Simulation summary

OH-terminated m-HfO2(-111) (terminal OH: 2.3 nm⁻², bridging OH: 2.3 nm⁻²), C atom (bonded to H and C, and to O of the surface) of intact adsorbed C2H2, coverage 0.76 per nm² | r²SCAN on r²SCAN+rVV10 geometries (remark: a bond of the surface opens) | ground-state QTAIM charge of C: 0.05 e | Bader charge on C in the core-hole state, including the charge of the hole: -0.68 e | adsorbate Bader electron gain in the core-hole state (overstates charge transfer): 0.71
clean (0001) surface of β-Si3N4, C atom (bonded to 3 H and N; C-N 1.45 Å; one of 3 alike) of intact adsorbed Zr(NEtMe)4, coverage 0.67 per nm² | r²SCAN on r²SCAN+rVV10 geometries (remark: the surface is metastable, as it has a lower form; partly dissociated, with a bond stretched by over 18%) | ground-state QTAIM charge of C: 0.41 e | Bader charge on C in the core-hole state, including the charge of the hole: -0.76 e | adsorbate Bader electron gain in the core-hole state (overstates charge transfer): 0.23 | peak-to-peak variation of the initial-state carbon 1s shift among like atoms: 0.07 eV
W in Pm-3n, C trapped at a vacancy, the lowest of the inequivalent W sites, C next to 6 W | r²SCAN | QTAIM atomic charge q(C): -1.35 e | QTAIM atomic basin volume of C: 11.2 Å3
surface-hydroxylated (0001) α-Al2O3 (areal density of bridging OH = 15.3 nm⁻²), C atom (in a molecule with no bond to the surface; bonded to H and 2 C; one of 5 alike) of intact adsorbed benzaldehyde, coverage 0.73 per nm² | r²SCAN on r²SCAN+rVV10 geometries | ground-state QTAIM charge of C: 0.02 e | peak-to-peak variation of the initial-state carbon 1s shift among like atoms: 0.14 eV